Formula & Space group & Case & Theory & Result \\
\hline
Y$_2$ScGaC & No. 123 & - & PET-OMAD-S (machine-learned potential) & arithmetic mean of the Voigt and Reuss shear moduli 72.54 GPa; Hill-averaged Young's modulus 169.3 GPa; elastic stiffness coefficient c$_{11}$ 197.6 GPa; elastic stiffness coefficient c$_{12}$ 24.43 GPa; elastic stiffness coefficient c$_{13}$ 26.96 GPa; elastic stiffness coefficient c$_{33}$ 211.4 GPa \\
LaAg2AlPb & I4mm & 1 + 1 superlattice & PET-OMat-S (machine-learned potential) & arithmetic mean of the Voigt and Reuss shear moduli 24.42 GPa; Hill-averaged Young's modulus 64.84 GPa; highest phonon frequency at q = 0 for the cell used in the calculation 271.8 cm⁻¹; Poisson's ratio (Voigt–Reuss–Hill average) 0.328; v$_L$ (polycrystal) 3.426 km s⁻¹; transverse sound velocity v$_t$ of the polycrystalline aggregate 1.734 km s⁻¹ \\
Ti$_4$CrMoCo$_2$ & No. 51 & (2,2) superlattice & MACE-MPA-0 (machine-learned potential) & arithmetic mean of the Voigt and Reuss shear moduli 50.15 GPa; Hill-averaged Young's modulus 136.2 GPa; Poisson's ratio (Voigt–Reuss–Hill average) 0.358; v$_L$ (polycrystal) 5.771 km s⁻¹; transverse sound velocity v$_t$ of the polycrystalline aggregate 2.715 km s⁻¹; Debye temperature from elastic wave velocities 377.9 K \\
RuWO4 & P-421m & 2 + 2 superlattice & PBEsol & arithmetic mean of the Voigt and Reuss shear moduli 108.6 GPa; Hill-averaged Young's modulus 289.7 GPa; Poisson's ratio (Voigt–Reuss–Hill average) 0.334; v$_L$ (polycrystal) 6.960 km s⁻¹; transverse sound velocity v$_t$ of the polycrystalline aggregate 3.475 km s⁻¹; Debye temperature from elastic wave velocities 526.1 K \\